Computed values

Formula & Functional & Remark & Formation energy (against Ru(s), CH4(g) and H2(g)) [eV] \\
\hline
Ru(C6H6) adsorbed on the Ru(10-15) surface & RPBE//rev-vdW-DF2 & the same calculation in rev-vdW-DF2 missed its lab check & 6.11 \\